Calculated properties

## a free-standing (011) film of 5 cation layers cut from monoclinic (P21/c) Hf0.5Zr0.5O2, Hf and Zr in alternate planes, bare
r2SCAN+rVV10 results
remark: not checked against measurements
mean d(M–O_2c) on the lower-E<sub>vac</sub> face: 1.98 Å
average Bader charge of O bonded to 2 cations at the surface with the lower vacuum level: -1.21 e
mean d(M–O_3c) on the lower-E<sub>vac</sub> face: 2.13 Å
average Bader charge of O bonded to 3 cations at the surface with the lower vacuum level: -1.32 e

## antipolar o-ZrO<sub>2</sub> (201) film (Pbca, freestanding, 5 cation layers thick), indexed on a 10.1 × 5.3 × 5.1 Å cell, bare
r2SCAN+rVV10 results
remark: not checked against measurements; it may have no barrier to the lower form; only metastable
mean d(M–O_2c) on the higher-E<sub>vac</sub> face: 2.00 Å
mean Bader charge q<sub>B</sub> of oxygen with 2 cation neighbours at the face where the vacuum level is higher: -1.26 e
mean d(M–O_3c) on the higher-E<sub>vac</sub> face: 2.13 Å
mean Bader charge q<sub>B</sub> of oxygen with 3 cation neighbours at the face where the vacuum level is higher: -1.31 e